Simulation summary

compound  symmetry  system  theory  remark  surface energy γ [J m⁻²]  experiment
MnP-type NiSi  Pnma  (001) surface, 8.3 Å film  PET-OMat-S (machine-learned potential)  -  1.8  -
NbO2  C2/m  (100) surface, 18.5 Å film  LDA  doubtful: it includes the strain energy of another functional's geometry  1.7  -
scheelite ZrGeO4  -  (001) surface plane, d_slab = 5.3 Å  PBEsol  -  1.1  -
fluorite-type CoSi2  -  (111) surface plane, d_slab = 18.6 Å  LDA  doubtful: it includes the strain energy of another functional's geometry  1.8  -
NiMoSi  F-43m  (110) surface plane, d_slab = 4.0 Å  PBE  -  1.7  -
NaCl  -  (001) surface plane, d_slab = 8.4 Å  PBEsol  -  0.2  surface energy 0.3 J/m² ((001) face, extrapolated to 0 K, cleavage or contact angle)
NiCo5Fe6  Cmmm  (010) surface plane, d_slab = 5.9 Å  r2SCAN  -  2.6  -
2H-GaSb  -  (10-10) surface plane, d_slab = 14.9 Å  PET-OMAD-S (machine-learned potential)  -  0.5  -
Pt2Bi3Sb  R-3  (0001) surface, 4.0 Å film  LDA  doubtful: it includes the strain energy of another functional's geometry  0.7  -
ordered PdGe0.5Si0.5  Pmma  (100) surface plane, d_slab = 7.3 Å  PBE  -  0.7  -
Hf6CN5  C2/m  (100) surface plane, d_slab = 6.8 Å  AM05  doubtful: it includes the strain energy of another functional's geometry  1.6  -
hexagonal CdTe  -  (10-10) surface plane, d_slab = 7.9 Å  MS2  doubtful: it includes the strain energy of another functional's geometry  0.2  -
bct Sn  I4/mmm  (101) surface, 11.0 Å film  PBE+SOC  doubtful: it includes the strain energy of another functional's geometry  0.3  Sn (I41/amd): mean surface energy 0.673 J/m² (at melting point, in vacuum, zero creep)
ordered Ga0.6Al0.4As0.8Sb0.2  Imm2  (010) surface plane, d_slab = 6.2 Å  PBE  -  0.6  -
TiVCo2Si2  Pmn21  (100) surface, 5.4 Å film  LDA  doubtful: it includes the strain energy of another functional's geometry  3.2  -
ordered ReSi0.5Ge0.5  P21  (100) surface plane, d_slab = 4.8 Å  PBEsol  -  1.8  -
LuYLa2O6  Cm  (010) surface plane, d_slab = 3.8 Å  MACE-MPA-0 (machine-learned potential)  -  0.9  -
SnTiSr2O6  I4/m  (100) surface plane, d_slab = 11.3 Å  PBE  -  0.9  -
AlScO3  R3c  (11-20) surface plane, d_slab = 7.6 Å  MACE-MPA-0 (machine-learned potential)  -  1.4  -
InAgS2  R-3m  (11-20) surface plane, d_slab = 3.8 Å  PET-OMat-S (machine-learned potential)  -  0.1  -
SrCaTi2O6  I-42m  (100) surface, 5.4 Å film  PET-OMat-S (machine-learned potential)  -  0.7  -
HfTiO4  P-421m  (100) surface, 7.1 Å film  MACE-MPA-0 (machine-learned potential)  -  0.9  -
Ti4C3N  R-3m  (11-20) surface plane, d_slab = 6.0 Å  MACE-MPA-0 (machine-learned potential)  -  3.2  -
ordered YSc0.5Ga0.5N2  Cm  (010) surface plane, d_slab = 6.5 Å  PBEsol  -  1.6  -
Al2AsBi  R3m  (11-20) surface plane, d_slab = 6.4 Å  PBE  -  0.5  -
Al2InN3  P3m1  (11-20) surface plane, d_slab = 8.1 Å  PET-MAD-S 1.6 (machine-learned potential)  -  1.7  -
ZrTiO4  C2/m  (100) surface, 15.2 Å film  rigid-ion Morse (force field)  -  1.6  -
PtCo2Fe3  P4/mmm  (110) surface plane, d_slab = 3.9 Å  LDA  doubtful: it includes the strain energy of another functional's geometry  3.0  -
AgAu2  Immm  (010) surface, 4.1 Å film  PET-OMAD-S (machine-learned potential)  -  1.2  -
rock-salt TiN  Fm-3m  (001) surface, 10.6 Å film  PBE  -  1.2  -
ZrSiC2  P3m1  (11-20) surface, 8.2 Å film  PBEsol  doubtful: the cells may differ in a second way, such as a distortion that only some of them made, so their differences needn't come from the stated change  1.3  -
Co  Fm-3m  (001) surface plane, d_slab = 15.6 Å  EAM (force field)  -  2.5  Co (Fm-3m): mean surface energy 1.95 J/m² (solid-vapour, near melting point)